Calculated properties

formula	symmetry	method	calculated bandgap energy [eV]
Pd5Ni4	#71	PBEsol+DMFT	0.00